Crystal & Space group & System & Theory & Volume [Å³/atom] \\
\hline
Ba2HfBiO6 & P-1 & -2.4% biaxial strain in the (010) plane & PBEsol & 14.9 \\